gas-phase dissociation W(O)Me⁺ → WMe + O⁺ by ωB97M-V//ωB97X-D3(BJ) (remark: not checked against measurements) -> fragmentation energy at 0 K 13.49 eV
gas-phase dissociation Ta(SH)2⁺ (rearranged) → Ta(SH) + SH⁺ by ωB97M-V//ωB97X-D3(BJ) (remark: not checked against measurements; unsure, as CCSD(T) disagrees; a ground state's spin is unsure) -> fragmentation energy at 0 K 7.93 eV
gas-phase dissociation GaCl2(OtBu)⁺ → GaCl2⁺ + OtBu by ωB97M-V//ωB97X-D3(BJ) (remark: not checked against measurements) -> fragmentation energy at 0 K 2.36 eV
loss of NH$_{2}$ from gas-phase NiBr(NH$_{2}$)⁺ to form NiBr⁺ by ωB97M-V//ωB97X-D3(BJ) (remark: not checked against measurements; a ground state's spin is unsure; spin-contaminated) -> fragmentation energy at 0 K 2.57 eV
gas-phase dissociation SnF4(AsH3)⁺ (in loosely held pieces) → SnF4 + AsH3⁺ by ωB97M-V//ωB97X-D3(BJ) (remark: not checked against measurements) -> fragmentation energy at 0 K 0.39 eV
gas-phase fragmentation of the YH$_{3}$⁻ anion to YH$_{2}$⁻ and atomic hydrogen by ωB97M-V//ωB97X-D3(BJ) (remark: not checked against measurements) -> fragmentation energy at 0 K 3.02 eV
the gas-phase dissociation CoCp(N2)⁻ → Co(N2) + Cp⁻ by ωB97M-V//ωB97X-D3(BJ) (remark: not checked against measurements; spin-contaminated; a ground state's spin is unsure) -> fragmentation energy at 0 K 2.26 eV
gas-phase dissociation GeHMeCl⁺ → GeMeCl + H⁺ by ωB97M-V//ωB97X-D3(BJ) (remark: not checked against measurements) -> fragmentation energy at 0 K 7.85 eV
gas-phase dissociation BCl2(StBu)⁺ → BCl(StBu) + Cl⁺ by ωB97M-V//ωB97X-D3(BJ) (remark: not checked against measurements) -> fragmentation energy at 0 K 8.89 eV
CF$_{3}$CH$_{2}$OCF$_{2}$CHF$_{2}$⁻(g, loosely bound complex) → CHF$_{2}$CF$_{2}$OCHCF$_{3}$(g) + H⁻(g), parent molecule: 1,1,2,2-tetrafluoroethyl 2,2,2-trifluoroethyl ether by ωB97M-V//ωB97X-D3(BJ) (remark: not checked against measurements) -> fragmentation energy at 0 K 4.28 eV
the gas-phase dissociation SiH(NsBu2)⁻ → SiH + NsBu2⁻ by ωB97M-V//ωB97X-D3(BJ) (remark: not checked against measurements; more diffuse functions might bind the anion more) -> fragmentation energy at 0 K 3.24 eV
gas-phase dissociation Zr(MeCp)(OMe)⁺ → Zr(OMe) + MeCp⁺ by ωB97M-V//ωB97X-D3(BJ) (remark: not checked against measurements; a ground state's spin is unsure) -> fragmentation energy at 0 K 6.87 eV
the gas-phase dissociation ZrCl(OH)2⁻ → ZrCl(OH)⁻ + OH by ωB97M-V//ωB97X-D3(BJ) (remark: not checked against measurements) -> fragmentation energy at 0 K 5.22 eV
O⁻ + La(OH) dissociation channel of isolated LaO(OH)⁻ by ωB97M-V//ωB97X-D3(BJ) (remark: not checked against measurements) -> fragmentation energy at 0 K 6.19 eV
the gas-phase dissociation SO2Cl2⁺ → SO2Cl⁺ + Cl by ωB97M-V//ωB97X-D3(BJ) (remark: not checked against measurements) -> fragmentation energy at 0 K 0.64 eV
the gas-phase dissociation BHMeCl⁻ → BHMe + Cl⁻ by ωB97M-V//ωB97X-D3(BJ) (remark: not checked against measurements; the ion is at best metastable) -> fragmentation energy at 0 K 1.52 eV